Compound & Space group & System & Theory & Remark & Result \\
\hline
aqueous cleavage of the Ga-O bond of Ga(OH)2(H2O)-OSn(OH)3 (a cluster model of an oxide of In, Ga, Zn or Sn, such as IGZO or ITO) by water & - & +3 explicit H2O, pure H2O, hydrolysis & B3LYP-D4/C-PCM & this method missed its lab check; the metal has fewer neighbors than in many solids, so may react far more easily than its film; the metal may hold too few waters; ωB97M-V's barriers on metals are below measured ones; forms with a further bridge, which can be much lower, were left out & ΔG(lower → upper point) at T = 25 °C using the barrier-determining pair from ωB97M-V 26.3 kJ/mol \\
pristine ruthenium (0001) substrate & - & Si atom (in C5H16NSi2; bonded to N and 3 C) of reacted SiMe3(NHSiMe3) (split into C5H16NSi2 (on Ru) and CH3 (on Ru)), at a coverage of 0.99/nm² & PBEsol ΔSCF on r²SCAN+rVV10 geometries & not checked against measurements; other products may be lower & core-level Si 2p3/2 binding-energy shift (relative to Si bonded to N and 3 C in gaseous SiMe3(NHSiMe3), after adding the adsorbate-free surface's work function) 0.03 eV \\
isolated neutral Na–Ir diatomic system & - & lowest electronic state found, relative to the separated-atom limit & scalar-relativistic CCSD(T) & not checked against measurements; lacks spin-orbit coupling, which matters here & energy relative to the separated atoms at R = 0.9 Å 156.2 eV; energy relative to the separated atoms at R = 1 Å 98.50 eV; energy relative to the separated atoms at R = 1.1 Å 61.75 eV; energy relative to the separated atoms at R = 1.2 Å 38.62 eV; energy relative to the separated atoms at R = 1.3 Å 24.26 eV; energy relative to the separated atoms at R = 1.4 Å 15.44 eV \\
Ge dangling bond with mixed back-bonding (two Si, one Ge) near SiO$_2$-covered relaxed Si$_{0.75}$Ge$_{0.25}$(001) & - & d$_{int}$ = 0.9 Å (in Si$_{0.75}$Ge$_{0.25}$, from interface #1) & HSE & one site in one model; one charge is only metastable; this method failed its lab check on Si and SiC & (+1/0) charge transition level above the VBM of Si$_{0.75}$Ge$_{0.25}$ -0.27 eV; E$_{CBM}$(Si$_{0.75}$Ge$_{0.25}$) − ε(+1/0) 1.28 eV; (+1/0) charge transition level above the a-SiO$_2$ VBM 3.89 eV; trap level (+1/0) below E$_C$ of a-SiO$_2$ 3.58 eV \\
the reaction CCHCHCCCHCC* → CCHCHCCCHC* + C* on Ir(211) & - & - & harmonic transition-state theory on optB88-vdW//rev-vdW-DF2 & the same calculation in rev-vdW-DF2 missed its lab check on barriers & log10 of the rate constant of the forward reaction in s⁻¹ at 200 °C -0.5; log10 of the rate constant of the forward reaction in s⁻¹ at 300 °C 2.0; log10 of the rate constant of the forward reaction in s⁻¹ at 400 °C 3.7; log10 k$_b$ (s⁻¹ per site, unit coverages) at 300 °C 1.4 \\
CsCl-type RuAl Σ3 (111)[1$\bar{1}$0] symmetric tilt boundary with Al replacing Ru & - & solute coverage 6.49 atoms/nm² & PBEsol + Landauer transport & the same calculation in r2SCAN missed its lab check on pure metals' clean boundaries; may not be converged & excess specific resistance relative to the clean boundary 1.02 fΩ m²; areal resistance 2.52 fΩ m²; electron reflection coefficient R (mean) 77.7 %; Landauer G/A 0.3086 ×10¹⁵ S/m² \\
interstitial O in a stack of monoclinic HfO2(010) between W(110) electrodes & - & 1.6 Å from the electrode's outer plane at interface 2, 9.4×10¹³ per cm² & HSE & one site in one model; only its sign was checked against measurements & shift in electron barrier height (positive if the EWF increases) 0.07 eV \\
a-In–Ga–Zn–O with cation ratio In:Ga:Zn = 1:3:2 & - & O atom (of those within 4 Å) whose 1s level changes most at an O vacancy holding one H (charge +1) & r²SCAN ΔSCF & not checked against measurements; a learned potential made the glass & O 1s binding energy shift scatter (1σ, 17 sites) 0.45 eV \\
adsorbate-free Si(001)-(2×1) & - & reaction Si2H6(g) → Si2H5* + H* (dissociative adsorption; Si2H5 goes to the Si atom and H to the As atom) at the two atoms of one dimer (bare Si and bare As), lateral cell area of 2.36 nm² & rev-vdW-DF2//r²SCAN+rVV10 & not checked against measurements & reactant adsorption energy (negative if bound) -0.62 eV \\
wurtzite GaN & P63mc & F on N's site next to a vacancy of Ga, charge 0, spin 1/2, about C1 symmetry, nucleus: Ga with 4 N at 1.92 to 1.96 Å, 1.92 Å from the atom with the most spin & r²SCAN on HSE06 geometries & the isotropic part lacks core polarization; in a test radical the isotropic part was over 25% off the all-electron value & isotropic hf interaction constant a of ⁶⁹Ga -98.7 MHz; axial hyperfine coupling constant b of ⁶⁹Ga (with A∥ = a + 2b) 1.14 MHz \\
the reaction CHCHCH* → CHCHC* + H* on Ni-terminated δ-Ni2Si(100) (axes b < a < c) & - & - & RPBE//rev-vdW-DF2 & - & E$_a$ from the adsorbed reactant 0.79 eV \\
gas-phase protolysis MnCp2 + N2H4 → Mn(NH2NH)Cp + CpH & - & - & transition-state theory with Eckart tunneling on PW6B95-D3(BJ)//ωB97X-D3(BJ) & the same calculation in ωB97M-V missed its lab check on rates; a ground state's spin is unsure & log10(k$_∞$/cm³ molecule⁻¹ s⁻¹) at 100 °C -24.9; log10(k$_∞$/cm³ molecule⁻¹ s⁻¹) at 200 °C -22.6; log10(k$_∞$/cm³ molecule⁻¹ s⁻¹) at 300 °C -21.0; log10(k$_∞$/cm³ molecule⁻¹ s⁻¹) at 400 °C -19.9 \\
bare, unpassivated (0001) surface of the α polymorph of Al$_2$O$_3$ & - & C atom (in C3H9Si; bonded to 3 H and Si; C-Si 1.90 Å) of the adsorbed product of the step SiMe3Cl → SiMe3* + Cl*, at a coverage of 0.73/nm² & HSE06 ΔSCF on r²SCAN+rVV10 geometries & not checked against measurements; the product may have lower forms & C 1s BE shift referenced to C attached to 3 H and one Si in chlorotrimethylsilane vapor -0.64 eV \\
SrIr$_2$B$_2$ & Fddd & r²SCAN geometry, a < b < c setting & r²SCAN & - & ballistic conductance per unit area across the (111) plane 0.184 ×10¹⁵ S/m² \\
beta-Si$_3$N$_4$ & - & O$_{\mathrm{N}}$ center, N site, CN = 3 (Si), d$_{avg}$ = 1.73 Å, M = 1 μB (q = 0), 0 μB (q = -1) & DD-r²SCAN & one charge is never the lowest (negative U) & mass-weighted structural difference ΔQ = (Σ m$_i$ ΔR_i²)^½ between charge states 0 and -1 1.96 amu^½ Å; max. atomic displacement, 0/-1 0.34 Å \\
diamond cubic Si & Fd-3m & interstitial H, charge -1, no free-carrier scattering, 1e20 defects/cm³ & PBEsol (partly with r²SCAN force constants) + T-matrix and Boltzmann transport & the same calculation in r2SCAN missed its lab check on dopants that give free carriers; from a small supercell, whose images affect the defect strongly & average phonon-defect scattering rate at 1 THz due to force-constant changes only 0.032 ns⁻¹; average phonon-defect scattering rate at 1.5 THz due to force-constant changes only 0.19 ns⁻¹; average phonon-defect scattering rate at 2 THz due to force-constant changes only 0.86 ns⁻¹; average phonon-defect scattering rate at 3 THz due to force-constant changes only 110 ns⁻¹; average phonon-defect scattering rate at 4 THz due to force-constant changes only 67 ns⁻¹; average phonon-defect scattering rate at 6 THz due to force-constant changes only 51 ns⁻¹ \\